crystal & system & functional & e²qQ/h of ²⁷Al [MHz] & atomic spin population (Voronoi partitioning) [electrons] \\
\hline
2H-aluminum nitride & point defect K$_{Al}$, charge -1, spin 1/2, about Cs symmetry, nucleus: Al with 4 N at 1.86 to 1.89 Å, 1.88 Å from the atom with the most spin, mean of 2 alike & DD-PBE0 on HSE06 geometries & -4.88 & -0.004 \\